First-principles data

the study of a defect (r²SCAN, against HSE06's band edges) gives substitutional Ga on the Si site in Be5Al6Si5As16 in P-4 a formation energy of the defect with the Fermi level at mid-gap, under growth conditions that favour it of -0.98 eV.
the study of a defect (r²SCAN, against HSE06's band edges) predicts that the H interstitial in Sr3Ga3Ge2TaO14 in P321 has a formation energy of the defect with the Fermi level at mid-gap, under growth conditions that favour it of 0.43 eV.
the study of a defect (r²SCAN+rVV10, against HSE06's band edges) gives the H interstitial in ordered Mg0.25Zn0.75Te in I-42m a formation energy of the defect with the Fermi level at mid-gap, under growth conditions that favour it of 1.93 eV.
the study of a defect (r²SCAN+rVV10, against HSE06's band edges) predicts that substitutional Ge on the N site in orthorhombic ZnSiN2 in Pna21 has a formation energy of the defect with the Fermi level at mid-gap, under growth conditions that favour it of 5.94 eV.
the study of a defect (r²SCAN, against HSE06's band edges) gives N on O's site in Tl4PbU3O12 in Im-3m a formation energy of the defect with the Fermi level at mid-gap, under growth conditions that favour it of 3.59 eV.
the study of a defect (r²SCAN, against HSE06's band edges) predicts that interstitial H in AgCuGaAlTe4 in I-4 has a formation energy of the defect with the Fermi level at mid-gap, under growth conditions that favour it of 1.96 eV.
the study of a defect (r²SCAN, against HSE06's band edges) gives the Cu interstitial in Tm2YSiO5N in Cc a formation energy of the defect with the Fermi level at mid-gap, under growth conditions that favour it of 3.25 eV and a formation energy of interstitial Cu at mid-gap, referenced to elemental Cu of 3.25 eV.
the study of a defect (r²SCAN, against HSE06's band edges) gives the H interstitial in ordered AgAlTe0.5S1.5 in C2 a formation energy of the defect with the Fermi level at mid-gap, under growth conditions that favour it of 1.56 eV.
the study of a defect (r²SCAN+rVV10, against HSE06's band edges, with one trapped carrier's self-interaction removed) predicts that B on C's site in KAlSi3CS6 in R3m has a formation energy of the defect with the Fermi level at mid-gap, under growth conditions that favour it of -0.10 eV.
the study of a defect (r²SCAN, against HSE06's band edges, with one trapped carrier's self-interaction removed) gives substitutional Rb on the Sr site in ordered SrTe0.5S0.5 in R-3m a formation energy of the defect with the Fermi level at mid-gap, under growth conditions that favour it of 0.31 eV.
the study of a defect (r²SCAN, against HSE06's band edges) gives the Cl interstitial in ScAlO3 perovskite in Pnma a formation energy of the defect with the Fermi level at mid-gap, under growth conditions that favour it of 9.21 eV and a formation energy of interstitial Cl at mid-gap, referenced to elemental Cl of 8.01 eV.
the study of a defect (r²SCAN+rVV10, against HSE06's band edges) predicts that the H interstitial in ordered In0.125Al0.875Sb in Pmn21 has a formation energy of the defect with the Fermi level at mid-gap, under growth conditions that favour it of 1.39 eV.
the study of a defect (r²SCAN+rVV10, against HSE06's band edges) gives substitutional P on the S site in CuZnBeGaS4 in P2221 a formation energy of the defect with the Fermi level at mid-gap, under growth conditions that favour it of 0.48 eV and an acceptor PL peak energy of 1.68 eV.
the study of a defect (r²SCAN+rVV10, against HSE06's band edges) gives substitutional Ge on the In site in Mg3In2Sn3As8 in P-42m a formation energy of the defect with the Fermi level at mid-gap, under growth conditions that favour it of -0.63 eV.
the study of a defect (r²SCAN, against HSE06's band edges) gives interstitial Cl in forsterite (Mg2SiO4) in Pnma a formation energy of the defect with the Fermi level at mid-gap, under growth conditions that favour it of 5.04 eV and a formation energy of interstitial Cl at mid-gap, referenced to elemental Cl of 3.84 eV.
the study of a defect (r²SCAN, against HSE06's band edges, with one trapped carrier's self-interaction removed) predicts that substitutional Tl on the Pb site in RaPbS2 in P21/c has a formation energy of the defect with the Fermi level at mid-gap, under growth conditions that favour it of 0.03 eV.
the study of a defect (r²SCAN, against HSE06's band edges) gives substitutional N on the O site in CaPbAlNbO6 in R3 a formation energy of the defect with the Fermi level at mid-gap, under growth conditions that favour it of 2.58 eV.
the study of a defect (r²SCAN+rVV10, against HSE06's band edges) predicts that the H interstitial in Al3AsP2 in Cmc21 has a formation energy of the defect with the Fermi level at mid-gap, under growth conditions that favour it of 1.97 eV.
the study of a defect (r²SCAN, against HSE06's band edges) predicts that substitutional Mn on the Ge site in Ca2HfGeO6 in P21/c has a formation energy of the defect with the Fermi level at mid-gap, under growth conditions that favour it of -0.19 eV.
the study of a defect (r²SCAN, against HSE06's band edges) predicts that the F interstitial in CdAl2O4 in Pnma has a formation energy of the defect with the Fermi level at mid-gap, under growth conditions that favour it of 4.26 eV and a formation energy of interstitial F at mid-gap, referenced to elemental F of 1.22 eV.
the study of a defect (r²SCAN+rVV10, against HSE06's band edges) predicts that substitutional Zn on the Ga site in ordered Ga0.75Al0.25Sb in P-43m has a formation energy of the defect with the Fermi level at mid-gap, under growth conditions that favour it of -0.18 eV.
the study of a defect (r²SCAN, against HSE06's band edges) predicts that the H interstitial in LiGa2Al3O8 in P4332 has a formation energy of the defect with the Fermi level at mid-gap, under growth conditions that favour it of 1.10 eV.
the study of a defect (r²SCAN+rVV10, against HSE06's band edges) predicts that a missing C atom in T2-MgAl2C2 in P-3m1 has a formation energy of the defect with the Fermi level at mid-gap, under growth conditions that favour it of 2.31 eV.
the study of a defect (r²SCAN, against HSE06's band edges, with one trapped carrier's self-interaction removed) predicts that substitutional Na on the Be site in LiBe2AlTe4 in I-42m has a formation energy of the defect with the Fermi level at mid-gap, under growth conditions that favour it of 0.20 eV.
the study of a defect (r²SCAN+rVV10, against HSE06's band edges) predicts that Na on Sr's site in SrAgSF in P4/nmm has a formation energy of the defect with the Fermi level at mid-gap, under growth conditions that favour it of 0.14 eV.
the study of a defect (r²SCAN, against HSE06's band edges) gives a missing O atom in CsTlMgSnO4 in R3 a formation energy of the defect with the Fermi level at mid-gap, under growth conditions that favour it of 1.20 eV.
the study of a defect (r²SCAN, against HSE06's band edges, with one trapped carrier's self-interaction removed) predicts that interstitial Na in Ba2HfTiO6 in Fm-3m has a formation energy of the defect with the Fermi level at mid-gap, under growth conditions that favour it of 1.77 eV and a formation energy of interstitial Na at mid-gap, referenced to elemental Na of 1.77 eV.
the study of a defect (r²SCAN, against HSE06's band edges) predicts that the Au interstitial in alumotantite (AlTaO4) has a formation energy of the defect with the Fermi level at mid-gap, under growth conditions that favour it of 5.80 eV and a formation energy of interstitial Au at mid-gap, referenced to elemental Au of 5.80 eV.
the study of a defect (r²SCAN, against HSE06's band edges, with one trapped carrier's self-interaction removed) gives substitutional Na on the Sr site in Sr2GaTaO6 in I4/m a formation energy of the defect with the Fermi level at mid-gap, under growth conditions that favour it of -0.34 eV.
the study of a defect (r²SCAN, against HSE06's band edges) predicts that interstitial Cl in BaSi5PN9 in Cm has a formation energy of the defect with the Fermi level at mid-gap, under growth conditions that favour it of 5.50 eV and a formation energy of interstitial Cl at mid-gap, referenced to elemental Cl of 2.35 eV.
the study of a defect (r²SCAN, against HSE06's band edges) predicts that the H interstitial in CuZn2GaTe4 in I-4 has a formation energy of the defect with the Fermi level at mid-gap, under growth conditions that favour it of 2.00 eV.
the study of a defect (r²SCAN, against HSE06's band edges) gives interstitial H in CuHgBeAlTe4 in I-4 a formation energy of the defect with the Fermi level at mid-gap, under growth conditions that favour it of 1.79 eV.